First-principles data

| Crystal | Symmetry | System | Method | Work function [eV] |
|---|---|---|---|---|
| SrPd2Sb2 | P4/nmm | (112) surface | r2SCAN | 4.00 |
| hafnium titanium carbide Hf2Ti2C3 | C2/m, #12 | (001) slab | r2SCAN | 3.33 |
| hafnium antimonide HfSb | P213, #198 | (210) slab | r2SCAN | 4.39 |
| Sr2Ga intermetallic | C2/m, #12 | (100) slab | r²SCAN+rVV10 | 2.96 |
| NbRhSi | Pnma | (111) surface | r2SCAN | 4.46 |
| Mn3Pd7 intermetallic | C2/m, #12 | (010) slab | r²SCAN+rVV10 | 4.65 |
| Sr3Au11 intermetallic | Immm, #71 | (123) slab | r2SCAN | 3.90 |
| samarium palladium germanide SmPd2Ge | Pnma, #62 | (100) slab | r2SCAN | 2.85 |
| nickel gallium germanide Ni4GaGe3 | Pmc21, #26 | (150) slab, without spin polarization | r2SCAN | 4.80 |
| ScFeCo2 intermetallic | R-3m, #166 | (01-15) slab | r2SCAN | 3.78 |
| Dy2Hg3 intermetallic | P21/m, #11 | (21-1) slab | r2SCAN | 3.63 |
| CaPtAl6 intermetallic | P4/mmm, #123 | (102) slab | r2SCAN | 4.33 |